First-principles data

formula & space group & theory & remark & result \\
\hline
Fd-3m Mg2GeO4 (110)/Fd-3m ZnRh2O4 (110) interface & - & r2SCAN+rVV10 with HSE06 band edges & - & valence offset (film less substrate) -2.26 eV; conduction offset (film less substrate) 0.0521 eV \\
Ge2O6Pb (10-11) & P-31m, #162 & DFT (r2SCAN) & - & surface energy 1.13 J/m² \\
Fm-3m CaS (100)/R-3m La2GeI2 (0001) interface & - & r2SCAN+rVV10 with HSE06 band edges & - & valence offset (film less substrate) 0.0580 eV; conduction offset (film less substrate) 2.82 eV \\
WSSe on PdS2 & - & r2SCAN+rVV10 with HSE06 band edges & this method failed a lab check: barrier for holes & hole barrier from the lower sheet into the upper -0.958 eV \\
HgxZn1−xSe (x = 0.5)/InxAl1−xP (x = 0.4375) heterostructure (substrate: In0.25Ga0.75As(110)) & - & HSE06 + SOC & this method failed a lab check: barrier for electrons & electron barrier from the first layer into the second 1.03 eV \\
Ge/Si0.78125Ge0.21875 on Si(001) & - & HSE06 + SOC & - & electron barrier from the first layer into the second -0.330 eV; hole barrier from the first layer into the second 0.830 eV; computed first layer's gap 0.455 eV; computed second layer's gap 0.956 eV \\
I41/amd Mo2N(001) on Pm-3m SrTiO3(100) & - & r2SCAN+rVV10 & this method failed a lab check: work of separation & work of separation 2.25 J/m² \\
Cu2Te6TiTl2Zr & C2/m, #12 & DFT-PBEsol & - & density 7.64 g/cm³; energy above competing phases 12 meV/atom; states at Fermi level 0.15 per eV per atom \\
Fm-3m KCl (100)/Pn-3m Cu2O (110) interface, fit 3 & - & r2SCAN+rVV10 with HSE06 band edges & - & valence offset (film less substrate) -2.82 eV; conduction offset (film less substrate) 1.82 eV \\
Im-3m W (110)/P4_2/nmc ZrO2 (001), fit 3 & - & r2SCAN+rVV10 & this method failed a lab check: work of separation & work of separation 2.22 J/m² \\
I4/mmm Ca4Sb2O (001)/P6_3/mmc MoSe2 (0001) & - & r2SCAN+rVV10 & - & work of separation 0.432 J/m²; shortest distance across 3.18 Å; interface dipole -0.433 eV \\
Si1−xGex (x = 0.84375)/Si1−xSnx (x = 0.0625) heterostructure (substrate: Si(001)) & - & HSE06 + SOC & - & electron barrier from the first layer into the second -0.338 eV; hole barrier from the first layer into the second 0.632 eV; computed first layer's gap 0.552 eV; computed second layer's gap 0.846 eV \\
Im-3m Mo (100)/I4_1/amd ZrSiO4 (100), fit 2 & - & r2SCAN+rVV10 & - & shortest distance across 2.07 Å; interface dipole -0.0458 eV \\
GaAs1−xSbx (x = 0.4375)/AlP heterostructure (substrate: GaAs(001)) & - & HSE06 + SOC & - & electron barrier from the first layer into the second -0.506 eV; hole barrier from the first layer into the second 1.53 eV; computed first layer's gap 0.866 eV; computed second layer's gap 1.89 eV \\
F-43m ZnSe(110) on Pm-3m K3OI(100) & - & r2SCAN+rVV10 with HSE06 band edges & - & valence offset (film less substrate) -1.13 eV; conduction offset (film less substrate) -1.14 eV \\
Pm-3n V3Sn (110)/P31c Si3N4 (10-10) & - & r2SCAN+rVV10 & this method failed a lab check: work of separation & work of separation 4.13 J/m² \\